According to r²SCAN, Li2Cu2US4 (space group C2/m, No. 12) has a distance to the next valence band of its spin of 0.38 eV. At the r²SCAN with spin–orbit coupling level, Y<sub>2</sub>CoSi<sub>2</sub> (space group C2/m) shows a magnetic anisotropy constant of 0.21 MJ/m³, a magnetic anisotropy energy of 0.12 meV per magnetic atom and a spin magnetisation of 0.16 T.